Simulation summary

the surface step Mo(CH$_{3}$NCH$_{2}$)* → Mo* + CH$_{3}$NCH$_{2}$* on the Si-terminated (110) facet of Mo$_{3}$Si at 17.7 Si/nm² precoverage (1.35 nm² cell) was studied in RPBE//rev-vdW-DF2 (remark: this method puts whole depositions too far uphill; the surface itself rearranges; an adsorbed state may be short-lived; the search may have missed a lower arrangement of the layer), where its energy of reaction with all species adsorbed separately equals -0.08 eV.
Within ωB97M-V//r2SCAN+rVV10, the etch step (*N)SiF3 + HF(g) + HF(g) → *NH + HF(g) + SiF4(g) (HF breaking the last Si-N back bond, with a second HF as the proton's relay; once the site has reacted with 2 HF) on amorphous Si3N4 with 4.3 NH2 and 4.3 NH per nm² (at a site where one Si atom starts bonded to F at 1.58, F at 1.58, F at 1.58, N at 1.67 Å, 1.16 nm² cell) (remark: not checked against measurements; its edge-sharing tetrahedra may be unusually reactive; one patch of a glass that a learned potential made; one site of one small amorphous model; the surface is metastable, as it has a lower form) is found to have a ΔE (separated reactants → separated products) of -0.10 eV, an energy of the adsorbed product state with respect to the separated reactants of -1.08 eV and an E$_{des}$ of both gaseous products of 0.98 eV.
Within r2SCAN+rVV10//rev-vdW-DF2, the conversion of adsorbed AlH(CH$_{3}$)$_{2}$Cl and adsorbed RuCl(CO)$_{3}$ into adsorbed Al(CH$_{3}$)$_{2}$Cl and adsorbed RuHCl(CO)$_{3}$ on Al/Ru-terminated RuAl(110) (remark: this method puts whole depositions too far uphill; the slab's lower magnetic state isn't used) is found to have an energy of reaction with all species adsorbed separately of 0.08 eV.
Within optB88-vdW//rev-vdW-DF2, I loss from SiI$_{2}$CH$_{3}$* to give SiICH$_{3}$* and I* on the Si-terminated (210) facet of HfSi (axis convention b < c < a) (remark: not checked against measurements) is found to have an energy of reaction with all species adsorbed separately of -0.13 eV.
The etch step (*Si)(*SiF)SiF2 + H(g) → (*SiF)SiHF2 + *Si• (H• breaking the Si-Si back bond; once the site has reacted with 1 F2) on Si(110) with a single fluorine atom chemisorbed on each first-layer silicon atom (1.25 nm² cell) was studied in rev-vdW-DF2//r2SCAN+rVV10 (remark: not checked against measurements), where its relative energy of the product (separated reactants = 0) equals -2.05 eV.
Within RPBE//r2SCAN+rVV10, the etch step (*O)3Si(OH) + HF(g) + NH3(g) → (*O)2SiF(OH) + *OH + NH3(g) (HF breaking the Si-O back bond, with NH3 as the proton's relay) on amorphous SiO$_{2}$ with a free OH density of 1.4 nm⁻² (at the Si that starts bonded to O at 1.62, O at 1.63, O at 1.65 and O at 1.66 Å, whose 1.66 Å bond breaks, 1.45 nm² cell) (remark: not checked against measurements; one patch of a glass that a learned potential made; one site of one small amorphous model; other bonds change too; the surface is metastable, as it has a lower form) is found to have a ΔE$_{rxn}$ with reactants and products at infinite separation of -1.25 eV and an E$_{des}$ of the gaseous product of 0.39 eV.
The reaction Ga-O + H2O → Ga-OH + H-O of one molecule with one Ga-O bond in vitreous InGaZnO$_{4}$ (at one 1.84 Å bond picked for a low transition state and for a low product, with the attacked Ga bonded to 4 O, and the leaving O to 2 Ga and 1 Zn at angles of 111° and 123° to the bond) was studied in rev-vdW-DF2 on r2SCAN+rVV10 geometries (remark: the same calculation in r2SCAN+rVV10 missed its lab check on reaction energies; a learned potential made the glass; other bonds change too; the search is unsure in glasses with a metal; the molecule splits at another bond first; the attacked bond doesn't fully break), where its energy change on reaction, starting from the free gas and the gas-free glass (negative when favoured) equals -0.90 eV.
Within HSE06-D3(BJ)//r2SCAN+rVV10, the etch step F(g) → F (on its neighbour Ge), with none of the surface's bonds parted, though Ge-Ge is stretched to 3.0 Å (the first reaction of F• near the Si-Ge back bond of (*Ge)2(*GeF)SiF) on 2×1-reconstructed Si$_{0.5}$Ge$_{0.5}$(100) surface, one F per dimer atom (near the site: one Ge atom starts bonded to Si at 2.38, Ge at 2.44, Ge at 2.45, Ge at 2.45 Å, 1.22 nm² cell) (remark: not checked against measurements; its electronic state is in doubt; one random arrangement of the alloy) is found to have an energy of reaction, separated reactants to product of -2.43 eV.
the reaction cyclo[CH2CH2CH2CH2CHCH]* → cyclo[CH2CH2CH2CHCHCH]* + H* on Ir(100) was studied in RPBE//rev-vdW-DF2 (remark: not checked against measurements), where its energy of reaction with all species adsorbed separately equals -0.39 eV.
The reaction NH3(g) → NH2* + H* (dissociative adsorption; NH2 goes to the B atom and H to the N atom) at two bonded surface atoms (bare B and bare N) on adsorbate-free GaN(10$\bar{1}$0) (1.32 nm² cell) was studied in r2SCAN+rVV10 (remark: not checked against measurements), where its product energy referenced to the separated reactants equals -1.25 eV.
the reaction Rh(EtCp)(cod)* + O* → Rh(cyclo[CH2CH2CHCHCH2CHCHCH])(EtCp)* + OH* on Rh(100) (cod: 1,5-cyclooctadiene) was studied in rev-vdW-DF2 (remark: this method puts whole depositions too far uphill; an adsorbed state has a lower form, perhaps behind a barrier; a bond is so stretched that an adsorbate may be little more than its pieces), where its energy of reaction with all species adsorbed separately equals -2.02 eV.
hydrogen loss from adsorbed cyclo[CH$_{2}$CHCHCH$_{2}$CHCHCHCH] forming cyclo[CCH$_{2}$CHCHCHCHCH$_{2}$CH]* and H* on Al/Cu-terminated θ-CuAl$_{2}$(101) was studied in RPBE//rev-vdW-DF2 (remark: not checked against measurements; the surface itself rearranges), where its energy of reaction with all species adsorbed separately equals 0.13 eV.
Within ωB97M-V//r2SCAN+rVV10, the reaction OH* + HCOOH → O2CH* + H2O (surface group's replacement) on hydroxylated bixbyite In2O3(111), with 3.4 bridging OH per nm² (1.78 nm² cell) (remark: not checked against measurements) is found to have an energy of reaction from isolated reactants to isolated products, at the best site identified of -0.98 eV.
the reaction Al(N(CH3)2)3Cl* → Al(N(CH3)2)2Cl* + N(CH3)2* on Al/Cu-terminated η2-CuAl(001) (axes b < c < a) was studied in r2SCAN+rVV10//rev-vdW-DF2 (remark: this method puts whole depositions too far uphill), where its energy of reaction with all species adsorbed separately equals 0.05 eV.
the Hf(NH)F2*-to-Hf(HF)NF* step over the Hf/N-terminated HfN(100) facet was studied in optB88-vdW//rev-vdW-DF2 (remark: this method puts whole depositions too far uphill), where its energy of reaction with all species adsorbed separately equals 2.65 eV.
the reaction HCOOH* → COOH* + H* on Ru(0001) precovered with 1.3 dmpd per nm² (1.59 nm² cell, dmpd: 2,4-dimethylpentadienyl) was studied in rev-vdW-DF2 (remark: not checked against measurements), where its energy of reaction with all species adsorbed separately equals -0.78 eV.
Within optB88-vdW//rev-vdW-DF2, the SiH$_{2}$I–I bond-breaking step SiH$_{2}$I$_{2}$* → SiH$_{2}$I* + I* on Ni-terminated δ-Ni$_{2}$Si(100) (b < a < c) with 5.7 Cl nm⁻² preadsorbed (1.05 nm² cell) (remark: not checked against measurements; an adsorbed state may be short-lived; it may split as it lands) is found to have an energy of reaction with all species adsorbed separately of -1.17 eV.
the reaction ZrCpCl3* → ZrCpCl2* + Cl* on Al-terminated D023-ZrAl3(110) was studied in RPBE//rev-vdW-DF2 (remark: this method puts whole depositions too far uphill), where its energy of reaction with all species adsorbed separately equals -0.65 eV.
the reaction Si3H8* → SiH3SiHSiH3* + H* on Si-terminated PtSi(011) (axes b < a < c) precovered with 3.8 CH2CHCH2 per nm² (1.58 nm² cell) was studied in RPBE//rev-vdW-DF2 (remark: not checked against measurements), where its energy of reaction with all species adsorbed separately equals -0.12 eV.
The etch step (*NH)2(*O)SiF + H2O(g) → (*NH)2SiF(OH) + *OH (H2O breaking the Si-O back bond) on amorphous Si2N2O with 1.7 NH2, 3.4 OH and 3.4 NH per nm² (at the Si that starts bonded to F at 1.59, O at 1.64, N at 1.69 and N at 1.71 Å, whose 1.64 Å bond breaks, 1.18 nm² cell) was studied in rev-vdW-DF2//r2SCAN+rVV10 (remark: not checked against measurements; its edge-sharing tetrahedra may be unusually reactive; one patch of a glass that a learned potential made; one site of one small amorphous model; the surface is metastable, as it has a lower form), where its relative energy of the product (separated reactants = 0) equals -0.52 eV.
Within RPBE//rev-vdW-DF2, the reaction H2* + Cl* → HCl* + H* on Si-terminated CoSi2(111) precovered with 9.9 Cl per nm² (1.12 nm² cell) (remark: not checked against measurements; the surface itself rearranges; the layer rearranges into a lower form than its reference; the layer has a lower arrangement that the search missed; may include a further rebuilding of the surface) is found to have an energy of reaction with all species adsorbed separately of -0.51 eV.
The reaction Si-F + H2S → Si-SH + HF of one molecule with one Si-F bond in F-doped silicon oxide (SiOF) with 7 at.% F (amorphous Si$_{36}$F$_{8}$O$_{68}$ model) (at one 1.58 Å bond picked as typical, with the attacked Si bonded to F at 1.58, O at 1.60, O at 1.62 and O at 1.62 Å, and the leaving F to 1 Si) was studied in r2SCAN+rVV10 (remark: this method missed its lab check on reaction energies; the glass is a bond-switching model), where its net reaction energy (zero at infinitely separated molecule and glass, byproduct evolved as free gas, exothermic negative) equals 1.07 eV.
Within PBE0-D3(BJ) on r2SCAN+rVV10 geometries, the reaction Ta-N + CH3OH → Ta-OCH3 + H-N of one molecule with one Ta-N bond in amorphous Ta3N5 (at one 1.91 Å bond picked for a low product, with the attacked Ta bonded to 6 N, and the leaving N to 3 Ta at angles of 95° and 112° to the bond) (remark: the same calculation in r2SCAN+rVV10 missed its lab check on reaction energies; a learned potential made the glass; other bonds change too; the search is unsure in glasses with a metal; the molecule falls apart with no barrier; the attacked bond doesn't fully break) is found to have an energy change on reaction, starting from the free gas and the gas-free glass (negative when favoured) of -0.17 eV.
Within RPBE//r2SCAN+rVV10, the etch step *La + *OH + HBr(g) → *La-Br + H2O(g) (HBr turning OH into H2O; once the site has reacted with 1 HBr) on clean hexagonal La$_{2}$O$_{3}$(0001) (1.20 nm² cell) (remark: not checked against measurements) is found to have a ΔE$_{rxn}$ with reactants and products at infinite separation of -0.57 eV.